{"formula": "bridgmanite (MgSiO3)", "sg": "Pnma", "case": "(001) surface, 4.8 Å film", "xc": "LDA", "avg. NN distance r_NN [Å]": 1.764, "film thickness t from the outermost nuclear positions [Å]": 4.037, "shortest interatomic distance [Å]": 1.648}
{"formula": "Mg3H4Se5", "sg": "P-3m1", "case": "neutral Cu interstitial, 36-atom cell", "xc": "PBE+D3(BJ)", "greatest distance moved by any host atom [Å]": 1.622}
{"formula": "Co-Ag-Pd compound Co5AgPd", "sg": "P2_1/m, no. 11", "xc": "r2SCAN+rVV10", "remark": "doubtful: it includes the strain energy of another functional's geometry", "ΔH_mix relative to Co5Pd2 (R-3m) and Co5Ag2 (R-3m) [meV/atom]": 6.152}
{"formula": "tetragonal GeS2", "sg": "I-42d", "case": "(110) surface, 13.8 Å film", "xc": "PBEsol", "theoretical energy band gap [eV]": 1.97, "experiment": "bulk GeS2 (phase not stated): band gap 3.4 eV"}
{"formula": "TaWO4", "sg": "Cmmm", "case": "(010) surface, 7.1 Å film", "xc": "PBE", "remark": "doubtful", "D(E) averaged from about 0.2 eV below to about 0.2 eV above E_F [states/eV per atom]": 0.417}
{"formula": "Ge2Si3", "sg": "Cm, no. 8", "case": "substitutional P on the Si site (next to 1 Ge and 3 Si), site fraction 1/18", "xc": "PBEsol", "ΔE_sub [eV]": 0.37}
{"formula": "In2Ga3AlSb2As4", "sg": "Cm", "xc": "MACE-MPA-0+D3(BJ) (machine-learned potential)", "E_form [eV atom⁻¹]": -0.20}
{"formula": "In3GaSb4", "sg": "Amm2", "xc": "PBEsol", "compression modulus [GPa]": 44}
{"formula": "SrSbSe2F", "sg": "P4/nmm", "xc": "r2SCAN+D3(BJ)", "average volume per atom [Å3/atom]": 23.8}
{"formula": "rock salt lead monoselenide", "case": "(001) surface plane, 9.2 Å slab", "xc": "r2SCAN", "surface energy per unit area [J m-2]": 0.28}
{"formula": "Sn2STe3", "sg": "P2/m, no. 10", "xc": "PET-OMAD-S (machine-learned potential)", "remark": "doubtful: it includes the strain energy of another functional's geometry", "E_form [eV atom⁻¹]": -0.16}
{"formula": "HfPt2SSe5", "sg": "Cm", "case": "sheet, 1 layer", "xc": "vdW-DF-C09", "remark": "doubtful", "electron affinity (EA) [eV]": 4.89}
{"formula": "SnGeSe2", "sg": "Pmc2_1, no. 26", "case": "nanosheet, 3-layer slab", "xc": "LDA", "hole effective mass (harmonic mean over directions) [m₀]": 0.264}
{"formula": "β-GaS", "sg": "P63/mmc", "case": "sheet, 1 layer", "xc": "PBE+D3(BJ)", "electron affinity (EA) [eV]": 3.77}
{"formula": "mohite (dicopper tin trisulfide)", "case": "(010) surface plane, 11.4 Å slab", "xc": "PBE", "remark": "doubtful: it includes the strain energy of another functional's geometry", "surface energy per unit area [J m-2]": 0.38}
{"formula": "W2As2IBr", "sg": "Pm, no. 6", "xc": "rev-vdW-DF2", "average volume per atom [Å3/atom]": 22.1}
{"formula": "platinum nickel silicide PtNi3Si4", "sg": "Pmc2_1, no. 26", "case": "neutral Ni-on-Si antisite (site 3 of 4), 32-atom cell, chemical potentials of the pure elements", "xc": "r2SCAN", "remark": "doubtful: it includes the strain energy of another functional's geometry", "E_form [eV]": 1.16}
{"formula": "scandium indium copper oxide ScIn2Cu3O6", "sg": "C2/m, no. 12", "case": "(010) surface plane, 4.9 Å slab", "xc": "r2SCAN", "valence band maximum below the vacuum level [eV]": 4.55}
{"formula": "Al4PAs2Sb", "sg": "Cm, no. 8", "xc": "HSE06", "theoretical direct band gap [eV]": 1.702}
{"formula": "MoSe2 (molybdenum(IV) selenide)", "case": "substitutional vanadium on the Mo site in a sheet, with 25% vanadium", "xc": "PBEsol", "remark": "doubtful: the moment doesn't fit the electron count, so bands are partly filled on this k-mesh", "theoretical widest band gap in the vicinity of the Fermi level [eV]": 1.225, "theoretical E_gap (HOMO-LUMO) [eV]": 0.000}
{"formula": "double perovskite Cs2AgInF6", "sg": "Fm-3m", "xc": "r2SCAN", "mass per unit volume [g cm⁻³]": 5.386, "avg. NN distance r_NN [Å]": 2.349, "lattice parameter a [Å]": 9.057, "average distance from F to its 2 nearest neighbors [Å]": 2.264}
{"formula": "manganese cobalt boride MnCoB2", "sg": "Pmn2_1, no. 31", "xc": "SevenNet-l3i5 (machine-learned potential)", "average volume per atom [Å3/atom]": 8.0}
{"formula": "SnGeO4", "case": "(100) film, about 10 Å thick ({110} on the underlying tetragonal axes), with S for the outermost O", "xc": "LDA", "work function [eV]": 6.06}
{"formula": "NaYF4 (sodium yttrium tetrafluoride)", "sg": "R-3m, no. 166", "xc": "HSEsol", "theoretical energy band gap [eV]": 9.14}